Computed values

According to PBEsol on HSE06 geometries, a defect pair of a substitutional As impurity at the N site and a substitutional Fe impurity at the Ga site (As_{N}–Fe_{Ga}) in wurtzite GaN (charge +2, spin 5/2, about Cs symmetry, nucleus: Ga with 4 N at 1.95 to 1.96 Å, 5.81 Å from the atom with the most spin) (remark: a state with opposed spins is lower; not HSE06's ground state; not a gapped ground state in this method) has a nuclear quadrupole coupling constant (NQCC) of gallium-69 of 3.48 MHz and a Voronoi spin population of the atom of 0.000 electrons.
According to HSE, a defect pair of a substitutional Sn impurity at the Ga site and the O self-interstitial (Sn_{Ga}–Oᵢ) in beta-Ga₂O₃ (charge 0, spin 1/2, on the Ga site with 6 O at a mean 2.00 Å, about C1 symmetry, nucleus: Ga with 5 O at 1.83 to 2.22 Å, 2.22 Å from the atom with the most spin) (remark: this charge is never the stable one) has a nuclear quadrupole coupling constant (NQCC) of gallium-69 of 23.1 MHz, a quadrupolar asymmetry parameter ηQ of 0.54, a Voronoi spin population of the atom of -0.008 electrons, a PAW-sphere s spin population of the atom of -0.004 electrons, an integrated p spin density inside the atomic PAW sphere of -0.006 electrons and a Nd↑ − Nd↓ in the atom's PAW sphere of 0.001 electrons.